Simulation summary

Calculations on MgBe<sub>2</sub>Se<sub>3</sub> in Cc, #9 with r²SCAN+rVV10 yield a bulk modulus B of 69 GPa.
Calculations on Pb<sub>7</sub>Bi<sub>4</sub>Se<sub>13</sub> in C2/m, #12 with r²SCAN+rVV10 yield a bulk modulus B of 45 GPa.
Calculations on Ge<sub>3</sub>Te<sub>4</sub> in Fd-3m, #227 with r²SCAN+rVV10 yield a bulk modulus B of 49 GPa.
Calculations on Cs2NaAsBr6 in Fm-3m with r²SCAN+rVV10 yield a bulk modulus B of 22 GPa.